DFT results

substitutional gallium (Ga_Si) near the interface in an amorphous SiO2-on-InGaZnO4 stack, both layers amorphous, 1.3 Å deep in the a-SiO2 layer measured from interface 1, bonded to 4 O / HSE06 (remark: one site in one model; this method missed its lab check) / isotropic hyperfine coupling constant A_iso of the 17O nucleus with the most spin density, charge state 0 -44.9 MHz